Fe2Pt3Ni3 intermetallic (space group P4mm) by GGA-PBE (remark: doubtful: it includes the strain energy of another functional's geometry) → heat of formation -0.14 eV/atom
ScCu2 intermetallic (space group I4/mmm) by PET-MAD-S 1.6 (machine-learned potential) → heat of formation -0.25 eV/atom
In4Al2As5Sb (space group Cm) by r²SCAN → heat of formation -0.39 eV/atom
beta-tin(IV) nitride, starting from the P63 structure by r²SCAN+D3(BJ)+SOC → heat of formation 0.17 eV/atom
SnGe3Te4 (space group Pm) by GGA-PBEsol → heat of formation -0.13 eV/atom
B20 cobalt monosilicide by SCAN (remark: doubtful: it includes the strain energy of another functional's geometry) → heat of formation -0.54 eV/atom; vs expt.: formation enthalpy -24 kcal/mol (FeSi type)
LaPb2TaO6 (space group Fm-3m) by GGA-PBEsol → heat of formation -2.24 eV/atom
zirconium chromium nitride (Zr3CrN4) (space group Pm-3m) by GGA-PBE (remark: doubtful: it includes the strain energy of another functional's geometry) → heat of formation -1.47 eV/atom
Al2PAs (space group R3m) by DFT-LDA → heat of formation -0.56 eV/atom
Ge2Ga2Se5 (space group P-3m1) by DFT-LDA → heat of formation -0.35 eV/atom
TiPd2Cd intermetallic (space group P4/mmm) by GGA-PBEsol → heat of formation -0.52 eV/atom
Pt3S2Se4 (space group C2/m), C2/m order with 50% unlike pairs by PBE+D3(BJ) → heat of formation -0.40 eV/atom
TiPN3 (space group Amm2) by r²SCAN → heat of formation -1.04 eV/atom
hafnium zirconium titanium oxide (HfZrTi2O8) (space group C222) by revPBE (remark: doubtful: it includes the strain energy of another functional's geometry) → heat of formation -3.15 eV/atom
tantalum vanadium oxide (TaVO5) (space group I4mm) by GGA-PBEsol → heat of formation -2.42 eV/atom
BeCe2As2Te (space group P-6m2) by SevenNet-l3i5 (machine-learned potential) (remark: doubtful: it relaxed to a cell whose proportions differ from the given one's by over 8%) → heat of formation -0.75 eV/atom
In2AsAlN4 (space group Pm) by DFT-LDA (remark: doubtful: it includes the strain energy of another functional's geometry) → heat of formation -0.44 eV/atom
CoPdSi2 (space group P4mm) by GGA-PBE (remark: doubtful: it includes the strain energy of another functional's geometry) → heat of formation -0.40 eV/atom
Cd3BeS2Se2 (space group Cmm2) by MACE-MPA-0+D3(BJ) (machine-learned potential) → heat of formation -0.67 eV/atom
Mg2FeH6 (space group Fm-3m) by GGA-PBE → heat of formation -0.29 eV/atom; vs expt.: formation enthalpy -232.2 kJ/mol
Mg10SSe8Te (space group Cm) by GGA-PBEsol → heat of formation -1.19 eV/atom
LaAuSn intermetallic (space group P6_3mc) by MACE-MPA-0 (machine-learned potential) → heat of formation -0.88 eV/atom
cadmium scandium oxide (CdSc2O4) (space group Fd-3m) by SevenNet-0+D3(BJ) (machine-learned potential) → heat of formation -2.94 eV/atom
TaNbCSi (space group R3m) by r²SCAN → heat of formation -0.43 eV/atom
Bi2TaNb3Ge4Sb2 (space group I4mm) by WC → heat of formation -0.21 eV/atom
titanium mononitride (space group P6_3/mmc) by PET-OMat-S (machine-learned potential) → heat of formation -1.51 eV/atom; vs expt.: TiN (NaCl type, Fm-3m): formation enthalpy -336 kJ/mol, or -1.74 eV/atom (298 K)
Hf2Ag intermetallic (space group I4/mmm) by GGA-PBEsol → heat of formation -0.14 eV/atom
Sn2SeTe, sheet by GGA-PBE (remark: doubtful: it includes the strain energy of another functional's geometry) → heat of formation -0.27 eV/atom
HfZr2CN2 (space group I4mm) by GGA-PBE → heat of formation -1.53 eV/atom
Co4GeSn (space group P-6m2) by GGA-PBE → heat of formation 0.10 eV/atom
copper zirconium tungsten oxide (Cu2ZrWO6) (space group R-3) by DFT-LDA (remark: doubtful: it includes the strain energy of another functional's geometry) → heat of formation -2.23 eV/atom
Al2SbBi (space group P4mm) by DFT-LDA → heat of formation 0.06 eV/atom